DFT results

We ran HSE06 on a Sb_Te center in alpha-As₂Te₃ (Wyckoff position 4i, 3-fold coordinated by As, average bond length 2.82 Å) and found that its Sb–As nearest-neighbour bond length for charge +1 is 2.68 Å, its off-centre displacement of the Sb atom at charge +1 is 0.51 Å, its Sb–As nearest-neighbour bond length for charge -1 is 2.66 Å and its off-centre displacement of the Sb atom at charge -1 is 0.08 Å.